Simulation summary

Task: estimate the DFT (r2SCAN) result for cubic SrRuO3 [Pm-3m].
Answer: states at the Fermi level per eV per atom of its element (Sr 4d) 0.022, states at the Fermi level per eV per atom of its element (Ru 4d) 0.79 and states at the Fermi level per eV per atom of its element (O 2p) 0.10